First-principles data

According to r2SCAN+rVV10, one CO2 molecule in low-density amorphous form of SiO2 (at one cell's bottleneck, in a ring of 12 Si and 12 O atoms, centred 2.91 Å from the nearest atom of the undisturbed glass, closest contact O to O 2.93 Å, at the transition state) (remark: the glass is a bond-switching model; one of the path's saddles is unconfirmed, so the barrier may be too low; the top is approximate, as no saddle converged) has a highest harmonic frequency of the guest (host atoms fixed) of 2410 cm^-1, a 2nd highest harmonic vibrational wavenumber of the guest in the rigid glass of 1350 cm^-1, a 3rd highest harmonic vibrational wavenumber of the guest in the rigid glass of 640 cm^-1, a 4th largest harmonic wavenumber of the guest species with the host immobilized of 640 cm^-1, a 5th largest harmonic wavenumber of the guest species with the host immobilized of 100 cm^-1 and a 6th largest harmonic wavenumber of the guest species with the host immobilized of 80 cm^-1. According to detailed balance with unit sticking on rev-vdW-DF2, Al(C2H5)2Cp adsorbed on Al/Ni-terminated NiAl(110) (remark: this method missed its lab check on binding energies; some starts fell apart, so it may be short-lived) has a lg(k_des/s⁻¹) at T = 200 °C of 5.0, a lg(k_des/s⁻¹) at T = 300 °C of 7.5 and a lg(k_des/s⁻¹) at T = 400 °C of 9.2. According to transition-state theory on HSE06-D3(BJ)//r2SCAN+rVV10 (no better than guessing on published processes), the initial uptake of HfCl4 after the inhibitor (dimethylamino)trimethylsilane (100 Pa; a full layer wherever it stays) on Si0.5Ge0.5(100)-(2×1), with one H on each dimer atom versus amorphous SiO2 with 4.1 OH per nm² (at 10 Pa precursor) (remark: r2SCAN+rVV10 missed its lab check on sticking probabilities; first steps on ideal surfaces, not a film's selectivity; one patch of a glass that a learned potential made; the limits are for a further step that takes 1 s or no time; the slab has a lower form; this approach missed its lab check on selectivity; uptake on SiO2 may be too high) has a log10[r_uptake(H-terminated SiGe)/r_uptake(SiO2)] at 150 °C (lower bound) of 1.7, a log10[r_uptake(H-terminated SiGe)/r_uptake(SiO2)] at 250 °C (lower bound) of 1.7, an upper bound of the log10 uptake rate on hydrogen-terminated SiGe relative to SiO2 at 150 °C of 4.0 and an upper bound of the log10 uptake rate on hydrogen-terminated SiGe relative to SiO2 at 250 °C of 3.4. At the r²SCAN level, an O atom (neighbours In at 2.10 Å (which has 4 O), In at 2.11 Å (6 O), In at 2.15 Å (5 O); 3.28 Å from the defect) at an O vacancy (charge +1; the missing O was bonded to 1 In and 2 Zn; nearest metals Zn at 1.7 Å, In at 2.2 Å, Zn at 2.3 Å, Zn at 3.7 Å and In at 4.0 Å) in low-density a-InGaZnO4 (ρ = 5.24 g/cm³) (remark: a learned potential made the glass; this form is never the stable one in HSE06) shows a l = 0 component of the spin population in the atom's PAW augmentation sphere of 0.008 electrons and a p-electron spin moment of the atom within its PAW sphere of 0.087 electrons. According to RPBE, a single Rh adatom on Rh(111) with Si in a quarter of its top layer (remark: not checked against measurements; the added element's arrangement is assumed) has an activation energy for adatom hopping along the easiest direction of 1.025 eV and an adatom–surface atom exchange barrier, E_ex of 0.741 eV. According to LAK + Boltzmann transport with a constant mean free path, hexagonal Li2Pt [P6/mmm] (r²SCAN geometry) (remark: not checked against measurements; the lattice has imaginary phonons at 295 K in one or more functionals) has a transverse Lorentz-force magnetoresistance Δρ/ρ (mean over three axes, B × MFP = 100 T nm) of 0.34 %, a transverse Lorentz-force magnetoresistance Δρ/ρ (mean over three axes, B × MFP = 1000 T nm) of 18 %, a longitudinal orbital MR (three-axis average, field × mean free path = 100 T nm) of 0.15 % and a longitudinal orbital MR (three-axis average, field × mean free path = 1000 T nm) of 7.6 %. At the PBE0-D3(BJ)//ωB97X-D3(BJ) level, the gas-phase ion-pair formation e⁻ + Cu(CNMe) → Cu⁺ + CNMe⁻ (as loosely held pieces) + e⁻ (CNMe: methyl isocyanide) (remark: not checked against measurements) shows a thermodynamic energy threshold E_thr at 0 K of 9.06 eV. According to r²SCAN, Ir divacancy in Ir [Fm-3m] (remark: not checked against measurements) has a pairing energy (> 0 is attractive) for 2 × Ir vacancy of 0.01 eV. At the r²SCAN level, diffusion of the Al vacancy along the coincidence interface of IrAl(110) with Ta-terminated WC-type TaN(0001) (9:16 lattice match, 5.9° rotation, strains of -0.4% and -4.2% in TaN) (remark: this method missed its lab check; an idealized interface) shows an E_m along [001] of 2.01 eV, an E_m along [1-10] of 2.01 eV, a minimum migration barrier over directions, relative to the bulk value of -0.50 eV and a migration barrier in the easiest direction minus the bulk's, plus the segregation energy of 0.47 eV. According to r2SCAN-D4//ωB97X-D3(BJ), the gas-phase conversion of Zn(C2H5)2 to Zn(C2H5)(HCOO) via protonolysis by HCOOH with release of C2H6 (remark: the same calculation in ωB97M-V missed its lab check on activation energies) has an enthalpy of the singlet transition state relative to the separated reactants at 298 K of -20.9 kJ mol⁻¹. According to ωB97M-V//ωB97X-D3(BJ), the gas-phase dissociation Hf(NHMe)(OMe)3⁺ → Hf(OMe)3⁺ + NHMe (remark: not checked against measurements) has a ΔE_diss(0 K) of 2.48 eV. At the RPBE//rev-vdW-DF2 level, COH adsorbed on Ni/Si-terminated NiSi(010) (axes b < a < c) (remark: the same calculation in rev-vdW-DF2 missed its lab check) shows a formation energy relative to CH4(g), H2O(g) and H2(g) of 2.35 eV. At the r2SCAN+rVV10 level, C interstitial within a freestanding 1T-SnS2 monolayer (remark: depends on the cell's size; the same atoms are lower as another defect; not checked against measurements) shows a binding energy of the free neutral atom to the sheet (positive if bound) of 3.85 eV. According to LDA on PBEsol geometries, randomly placed Al atoms on Lu sites in cubic Al3Lu [Pm-3m] (defect-to-lattice-site ratio 5.8:100, corresponding to 23% of the lutetium positions) has a g(E_F), electronic density of states per atom at the Fermi level of 0.37 states/(eV atom). At the ωB97X-D3(BJ) level, the exchange reaction MoOCl4(g) + BH3(g) → MoH(O)Cl3(g) + BH2Cl(g) shows a reaction entropy ΔS_r (298 K, 1 bar) of 31.7 J/(mol K) and a zero-point vibrational energy contribution to the heat of reaction of 4.4 kJ mol⁻¹. At the HSE level, extra H atom at an interstitial site near the amorphous ZrO2/amorphous Al2O3 interface (on the a-ZrO2 side, 3.3 Å from interface 1, bonds: 1 O at charge +1, 2 Zr at charge -1) (remark: one site in one model) shows a net spin polarization N↑ − N↓ in charge state -1 of 0.00 μB, a H–Zr bond length, the shortest bond of the H atom, in charge state -1 of 2.147 Å and an intrinsic atomic orbital (IAO) partial charge of H in charge state -1 of -0.32 e.